Simulation summary

| crystal | system | method | remark | result |
|---|---|---|---|---|
| (100) silicon with a 2×1 dimer reconstruction and every dimer atom singly H-terminated | etch step (*Si)2(*SiH)SiH + F2(g) → (*Si)2SiHF + *SiHF (F2 breaking the Si-Si dimer bond; biaxially strained by -2%), 1.14 nm² surface cell | r²SCAN+rVV10 | the molecule's second half may instead land elsewhere or escape | Δμ⊥ per cell (initial surface → adsorbed products, outward positive) -0.22 e Å |
| Si2N2O | Si primary knock-on atom (PKA), sinoite structure, c < b < a, PKA with 3 N and 1 O nearest neighbours, 200 atoms at 0 K, launch direction about 3° from a bond, pointing toward that neighbour, 3° from the closest bond, 97° from c, closest pass 0.1 Å to the O atom 1.6 Å ahead | r²SCAN molecular dynamics | - | maximum kinetic energy of any atom other than the PKA at a recoil energy of 11.9 eV 5.7 eV; maximum kinetic energy of any atom other than the PKA at a recoil energy of 14.3 eV 7.0 eV; maximum kinetic energy of any atom other than the PKA at a recoil energy of 17.2 eV 8.8 eV; maximum kinetic energy of any atom other than the PKA at a recoil energy of 20.6 eV 10.9 eV; maximum kinetic energy of any atom other than the PKA at a recoil energy of 24.8 eV 13.5 eV; maximum kinetic energy of any atom other than the PKA at a recoil energy of 29.7 eV 16.7 eV |